r2SCAN+rVV10 run on BaLaAs2S6 [P21/c] finished: minimum S–S interatomic distance = 2.12 Å, shortest As–S distance = 2.23 Å, shortest La–S distance = 2.89 Å, shortest Ba–S distance = 3.15 Å
r²SCAN run on Hf2Ti3Ge4 [P21/c] finished: shortest Ti–Ge distance = 2.53 Å, shortest Hf–Ge distance = 2.73 Å
r²SCAN run on SrPd3CuB [P6/mmm] finished: shortest Pd–B distance = 2.18 Å, shortest Pd–Cu distance = 2.67 Å, shortest Sr–Pd distance = 3.14 Å, shortest Sr–Cu distance = 3.21 Å
r²SCAN run on Cs2TiP4O13 [P-1] finished: shortest P–O distance = 1.47 Å, shortest Ti–O distance = 1.92 Å, shortest Cs–O distance = 2.96 Å
r²SCAN run on La7Ir2Te2 [Imm2] finished: shortest La–Ir distance = 2.95 Å, shortest La–Te distance = 3.31 Å
r²SCAN run on Sr2IrCu3Ga4 [P-4m2] finished: shortest Cu–Ga distance = 2.48 Å, shortest Ir–Ga distance = 2.48 Å, shortest Sr–Cu distance = 3.24 Å
r²SCAN run on Ni2BiTe [P-6m2] finished: minimum Ni–Ni interatomic distance = 2.55 Å, shortest Ni–Te distance = 2.67 Å, shortest Ni–Bi distance = 2.70 Å
r²SCAN run on Na2(UO2)3(P2O7)2 [P-1] finished: shortest P–O distance = 1.50 Å, shortest U–O distance = 1.76 Å, shortest Na–O distance = 2.24 Å
r²SCAN run on Ti6RuBi2 [P-62m] finished: shortest Ti–Ru distance = 2.51 Å, shortest Ti–Bi distance = 2.90 Å
r²SCAN run on SrAl2Sn2 [I4/mmm] finished: shortest Al–Sn distance = 2.79 Å, shortest Sr–Sn distance = 3.57 Å
r²SCAN run on Sc2Fe9Ga8 [R-3m] finished: minimum Fe–Fe interatomic distance = 2.48 Å, shortest Fe–Ga distance = 2.52 Å, shortest Sc–Ga distance = 2.91 Å
r²SCAN run on La11Pd4Ag9 [Cmmm] finished: shortest La–Pd distance = 3.00 Å, shortest Pd–Ag distance = 3.05 Å, shortest La–Ag distance = 3.23 Å
r²SCAN run on Sc3HfZn4 [P4/mmm] finished: shortest Hf–Zn distance = 2.86 Å, shortest Sc–Zn distance = 2.87 Å
r2SCAN+rVV10 run on Ag2Cu(SeO3)2 [C2/m] finished: shortest Se–O distance = 1.66 Å, shortest Cu–O distance = 1.93 Å, shortest Ag–O distance = 2.18 Å
r²SCAN run on CrCo2B4 [Immm] finished: minimum B–B interatomic distance = 1.72 Å, shortest Co–B distance = 2.01 Å, shortest Cr–B distance = 2.25 Å
r2SCAN+rVV10 run on LiTlHg2I6 [R-3] finished: shortest Hg–I distance = 2.73 Å, shortest Li–I distance = 2.95 Å, shortest Tl–I distance = 3.41 Å
r²SCAN run on Sc4IrAu2Zn [R-3m] finished: shortest Sc–Ir distance = 2.75 Å, shortest Sc–Au distance = 2.80 Å, shortest Sc–Zn distance = 2.93 Å
r²SCAN run on Pd2Tl [Pnma] finished: shortest Pd–Tl distance = 2.76 Å
r²SCAN run on Rh3PtGa [C2/c] finished: shortest Rh–Ga distance = 2.67 Å, shortest Rh–Pt distance = 2.67 Å, minimum Rh–Rh interatomic distance = 2.69 Å
r2SCAN+U run on Ba4Sr4Cu5Co3O24 [P1] finished: shortest Co–O distance = 1.79 Å, shortest Cu–O distance = 1.92 Å, shortest Sr–O distance = 2.64 Å, shortest Ba–O distance = 2.72 Å
r2SCAN+rVV10 run on Ca2AuSb [Amm2] finished: shortest Au–Sb distance = 2.97 Å, shortest Ca–Au distance = 3.06 Å
r2SCAN+rVV10 run on Hg3AsSe4I [P63mc] finished: shortest As–Se distance = 2.42 Å, shortest Hg–Se distance = 2.59 Å, shortest Hg–I distance = 3.18 Å
r²SCAN run on Ga4Al5 [Cmmm] finished: shortest Ga–Al distance = 2.74 Å, minimum Al–Al interatomic distance = 2.80 Å
r²SCAN run on Ir3PdSn4 [P2/m] finished: shortest Ir–Sn distance = 2.66 Å, shortest Pd–Sn distance = 2.73 Å
r²SCAN run on AgBiCr2O8 [P-3m1] finished: shortest Cr–O distance = 1.58 Å, shortest Bi–O distance = 2.32 Å, shortest Ag–O distance = 2.50 Å
r2SCAN+rVV10 run on C6H5Cl2NO [P21/c] finished: shortest H–N distance = 1.04 Å, shortest C–H distance = 1.08 Å, shortest C–O distance = 1.19 Å, minimum C–C interatomic distance = 1.38 Å, shortest C–Cl distance = 1.78 Å, shortest H–Cl distance = 2.30 Å
r²SCAN run on In4Ga4Sn [I4/mmm] finished: minimum Ga–Ga interatomic distance = 2.74 Å, shortest In–Ga distance = 2.97 Å, shortest Ga–Sn distance = 3.15 Å
r²SCAN run on La2Rh3PtAs4 [P-4m2] finished: shortest Rh–As distance = 2.45 Å, shortest Pt–As distance = 2.58 Å, shortest La–As distance = 3.27 Å
r2SCAN+U run on MgTiV(PO4)3 [Cc] finished: shortest P–O distance = 1.50 Å, shortest Ti–O distance = 1.87 Å, shortest V–O distance = 1.91 Å, shortest Mg–O distance = 2.12 Å
r²SCAN run on Fr2TlF4 [I4/mmm] finished: shortest Tl–F distance = 2.35 Å, shortest Fr–F distance = 3.01 Å
r2SCAN+U+rVV10 run on CsSrTiI6 [P1] finished: shortest Ti–I distance = 2.82 Å, shortest Sr–I distance = 3.29 Å, shortest Cs–I distance = 3.64 Å
r²SCAN run on CoIr6Zn [C2/m] finished: minimum Ir–Ir interatomic distance = 2.64 Å, shortest Co–Ir distance = 2.67 Å, shortest Ir–Zn distance = 2.69 Å